Crystal & Symmetry & Case & Theory & Remark & Result \\
\hline
D019 Al3Y & P63/mmc & averaged over orientations, single crystal with fully diffuse surfaces & r²SCAN + SOC + a Boltzmann size-effect model & not checked against measurements; its bulk resistivity comes from a calculation that missed its lab check & square-wire resistivity at 295 K and 5 nm linewidth 62.2 μΩ·cm; square-wire resistivity at 295 K and 10 nm linewidth 40.1 μΩ·cm; square-wire resistivity at 295 K and 20 nm linewidth 28.8 μΩ·cm; square-wire resistivity at 295 K and 50 nm linewidth 22.2 μΩ·cm \\
gas-phase dissociative electron attachment e⁻ + Ge(O)Me → GeO + CH3⁻ & - & - & PBE0-D3(BJ)//ωB97X-D3(BJ) & not checked against measurements & thermochemical threshold at 0 K 0.77 eV \\
Lu$_{3}$BC$_{3}$ & Cmcm, orthorhombic & crystal structure from r²SCAN, cell edges a, b, c in order of increasing length & LAK & - & product of bulk resistivity and electron mean free path for current along a, with constant mean free path 61.6 ×10⁻¹⁶ Ω m²; ρ₀λ product along b (constant mean free path approximation) 61.1 ×10⁻¹⁶ Ω m²; ρλ along the c axis at constant λ 65.9 ×10⁻¹⁶ Ω m²; product of bulk resistivity and electron mean free path ρ$_{0λ}$ (constant λ, conductivity averaged over directions) 62.8 ×10⁻¹⁶ Ω m² \\
CH$_{3}$CNCH$_{3}$ on Al/Ir-terminated IrAl(110) & - & - & optB88-vdW//rev-vdW-DF2 & the same calculation in rev-vdW-DF2 missed its lab check & reaction energy to form it from the gases CH$_{4}$, NH$_{3}$ and H$_{2}$ 2.05 eV \\
Al substituting for Cu at the coincidence interface of Al-terminated θ-CuAl2(001) with two sheets of graphene & - & one antisite atom per 1.08 nm², matched at 3:20 surface cells, rotated by 15°, graphene strained by 3.5% and -0.4% & r²SCAN+rVV10 & the same calculation in r2SCAN missed its lab check; an idealized interface, with no sites tried inside the graphene & Rice–Wang strengthening energy per antisite atom on the CuAl$_{2}$ fracture surface (positive if strengthening, negative if embrittling) 0.03 eV; ΔW$_{sep}$, antisite on the CuAl$_{2}$ fracture surface, per unit area 0.00 J/m² \\
amorphous InGaZnO4 of low density (5.24 g/cm³) & - & Ga atom (bonded to 4 O; 2.69 Å from the defect) at interstitial H (charge -1; as a hydroxyl; nearest metals Zn at 2.5 Å, Ga at 2.7 Å, In at 2.9 Å, Ga at 3.3 Å and Ga at 3.6 Å) & DFT-r2SCAN & such values missed their lab check; a learned potential made the glass; metals trap two of the electrons, and in HSE06 such forms are almost never as stable as charge +1; includes a lasting rearrangement of the glass & nuclear quadrupole coupling constant C_Q of ⁷¹Ga 16.1 MHz; electric field gradient asymmetry parameter 0.78 \\
anatase cell of 24 TiO$_{2}$ units in which scandium replaces 2 of the titanium atoms and 1 oxygen atom is missing & - & most stable arrangement identified, unstressed, Pmm2 (No. 25), ideal anatase frame with a ≤ b & DFT (LDA) & the same calculation in PBEsol on the r2SCAN+rVV10 structure missed its lab check & ε$_{∞}$ along a 6.55; optical dielectric constant along the b axis 6.31; optical-frequency dielectric constant for E ∥ c 5.95 \\
isolated HfO$_{2}$(011) slab of 5 cation layers cleaved from the bulk polar orthorhombic Pmn21 phase & - & indexed on a 3.4 × 5.1 × 3.8 Å cell, with 2 H2O taken up on each face per 43 Å² cell, faces named by its polarization as cut & r²SCAN+rVV10 & not checked against measurements; the film left that phase as it relaxed, and what it became depends on the search & average M–OH distance for OH bridging 2 metal centers on the P+ side 2.18 angstrom; avg. Bader partial charge of OH (bound to 2 cations, positive polar surface) -0.69 e; avg. H$_{2}$O–cation bond length (H$_{2}$O bound to 1 cation, positive polar face) 2.29 angstrom; mean Bader charge of H$_{2}$O ligands bound to 1 cation on the face at the positive end of the polarization 0.02 e \\
CaSi & Cmcm, orthorhombic & Si$_\text{i}$ defect & DFT-PBEsol & the same calculation in r2SCAN missed its lab check on diffusion in compounds; a lower path may exist & migration energy along a 0.33 eV; diffusion activation energy Q along the a axis, defect formation plus migration, stoichiometric composition at 300 °C 2.77 eV; migration barrier along b 0.33 eV; E$_{f}$ + E$_{m}$ for diffusion along [010], stoichiometric crystal at 300 °C 2.77 eV; activation energy for migration along [001] 0.11 eV; activation energy for diffusion along c (formation + migration), stoichiometric crystal at 300 °C 2.55 eV \\
polar orthorhombic Hf$_{0.5}$Zr$_{0.5}$O$_{2}$ (space group 29) with cation-site La at 12.5% and compensating O vacancies on 3.12% of the O sublattice & - & (001) film, 0% biaxial strain, one Hf$_{14}$Zr$_{14}$La$_{4}$O$_{62}$ SQS & r²SCAN+rVV10 & - & crystal volume per cation-sublattice site 34.87 Å^3; average polar anion displacement relative to the fluorite structure 0.216 angstrom; mean biaxial stress (tension positive) -0.1 GPa \\
elementary step hfac* + CH$_{3}$OH* → H(hfac)* + CH$_{3}$O* over Ru(0001) & - & Hhfac: hexafluoroacetylacetone (enol), hfac: hexafluoroacetylacetonate & harmonic transition-state theory on optB88-vdW//rev-vdW-DF2 & the same calculation in rev-vdW-DF2 missed its lab check on barriers; a lower minimum lies just before the saddle & log₁₀(k$_{1}$/s⁻¹), forward step, per site with θ = 1 for each adsorbed reactant, T = 200 °C 12.2; log₁₀(k$_{1}$/s⁻¹), forward step, per site with θ = 1 for each adsorbed reactant, T = 300 °C 12.1; log₁₀(k$_{1}$/s⁻¹), forward step, per site with θ = 1 for each adsorbed reactant, T = 400 °C 12.0 \\
Mo in place of one Si atom 5.4 Å below the Si-terminated C49-TiSi2(021) surface & - & axes a < c < b & BEEF-vdW on rescaled rev-vdW-DF2 geometries & the same calculation in rev-vdW-DF2 missed its lab check on pure metals; the real surface would probably be partly covered by its own adatoms & substitution energy of Mo for Si relative to bulk Mo and bulk Si 1.46 eV \\
amorphous In-Zn oxide (In:Zn = 2:1) & - & O atom (neighbours Zn at 1.97 Å (which has 4 O), In at 2.09 Å (3 O), In at 2.31 Å (6 O), In at 2.40 Å (5 O); 3.37 Å from the defect) at an O vacancy holding one H (charge 0; as H on metal; the missing O was bonded to 3 In; nearest metals In at 1.7 Å, Zn at 2.4 Å, In at 2.5 Å, Zn at 2.5 Å and Zn at 3.2 Å) & DFT-r2SCAN & not checked against measurements; a learned potential made the glass; the structure isn't a minimum in HSE06; it may ionize in a larger cell; this form is never the stable one in HSE06 & ¹⁷O a$_{iso}$ -25.4 MHz; ¹⁷O hyperfine principal value (smallest in magnitude) -12.7 MHz; oxygen-17 principal hyperfine parameter A of intermediate magnitude -12.8 MHz; principal ¹⁷O hyperfine coupling constant of largest magnitude -50.7 MHz \\
substitutional Cu on an Ga site with added H near the amorphous Al$_{2}$O$_{3}$/amorphous InGaZnO$_{4}$ interface & - & depth in a-InGaZnO$_{4}$ = 1.9 Å, relative to interface 1 & DFT-HSE06 & one site in one model; a metastable level; the glass itself may hold the carrier; this method missed its lab check & E(+1/0) − E$_{V}$, with E$_{V}$ of amorphous InGaZnO$_{4}$ 0.91 eV \\
gas-phase reaction BCl2(dmae) → BCl2 + dmae & - & dmae: 2-dimethylaminoethoxo & a collision-limit estimate on ωB97M(2)//PBE0-D3(BJ) & not checked against measurements & upper-limit estimate of log10(k$_{∞}$ / s⁻¹) at T = 200 °C -48.4; upper-limit estimate of log10(k$_{∞}$ / s⁻¹) at T = 300 °C -36.3; upper-limit estimate of log10(k$_{∞}$ / s⁻¹) at T = 400 °C -27.8 \\
the aqueous equilibrium [Mn(H2O)6]²⁺ + C6H4N3⁻ ⇌ [Mn(C6H4N3)(H2O)5]⁺ + H2O & - & ligand, in any protonation state: benzotriazole & PBE0-D3(BJ)/SMD//B3LYP-D4 with no outer waters & the same calculation in ωB97M-V/SMD missed its lab check; the method's mean absolute error on like measurements is 8.8 log units; a structure keeps a stray imaginary mode & log10 of the stability constant at 25 °C 6.9 \\